{"formula": "α-cristobalite SiO2(101) with 4.9 single silanols per nm²", "case": "etch step (*O)3Si(NH2) + HF(g) + H2O(g) → (*O)2SiF(NH2) + *OH + H2O(g) (HF breaking the Si-O back bond, with H2O as the proton's relay), 1.63 nm² cell", "xc": "rev-vdW-DF2//r2SCAN+rVV10", "remark": "r2SCAN+rVV10 missed its lab check on barriers; a proton is already shared or passed in the adsorbed state; other bonds change too", "activation barrier (from the adsorbed state) [eV]": 1.40}
{"formula": "hafnium zirconate", "sg": "Pc", "case": "V_O–Ga_Hf complex, polar orthorhombic phase, Hf and Zr in alternate (001) planes, charge -2, spin 1/2, on the O site with 2 Hf and 1 Zr at a mean 2.11 Å, about C1 symmetry, nucleus: Hf with 6 O at 2.03 to 2.33 Å, 3.3 Å from the atom with the most spin", "xc": "HSE06", "remark": "hardly checked against measurements for such a metal; the isotropic part lacks core polarization", "principal ¹⁷⁷Hf hyperfine value (smallest in size) [MHz]": -3.12, "principal ¹⁷⁷Hf hyperfine value (middle in size) [MHz]": -3.56, "principal ¹⁷⁷Hf hyperfine value (largest in size) [MHz]": 5.41}
{"formula": "low-density non-crystalline InGaZnO4 (mass density 5.24 g/cm³)", "case": "interstitial H (charge 0; as H on metal; nearest metals Zn at 1.7 Å, Zn at 1.8 Å, In at 3.0 Å, Zn at 3.1 Å and Ga at 3.5 Å)", "xc": "HSE06", "remark": "not checked against measurements; a learned potential made the glass; the structure isn't a minimum in HSE06", "energy relative to the mean of the two neighbouring charge states (positive if this form is never stable, counting only the hydride at -1) [eV]": 2.42}
{"formula": "oxidation of the Ge-H bond of Ge(SiH3)3-H (SiGe cluster model) by H2O2(aq) with F⁻(aq)", "case": "microsolvated by 3 additional waters, 1 M etchant with its components preassociated, oxidation in a single step", "xc": "B3LYP-D4/C-PCM", "remark": "this method missed its lab check; B3LYP-D4 and ωB97M-V disagree, so the saddle may be misplaced; ωB97M-V's barriers for Ge and SiGe are far above those from measured etch rates", "Gibbs energy rise at 25 °C (between the two points that set ωB97M-V's barrier) [kJ/mol]": 115.2}